First-principles data

AlCu (P6/mmm), +1.2% uniaxial strain along [1-100] by HSEsol → density of electronic states g(E) within roughly 0.2 eV on either side of the Fermi level 0.244 states/eV per atom, E(ε) − E(0) 0.416 meV per atom, uniaxial tensile stress (negative in compression) 1.126 GPa
ScAu2Ga4 (No. 166) by r2SCAN+SOC → calculated band gap 0.00 eV
PtNi (No. 166) by TM → magnetic moment per atom 0.51 μB/atom [observed: PtNi (disordered, Fm-3m): saturation moment per atom = 0.25 μB (disordered, vibrating sample magnetometer)]
Ba2PbF6 (No. 71), ε_biax = +1.6% in the (010) plane by LDA (VWN) → calculated E_g^dir 5.027 eV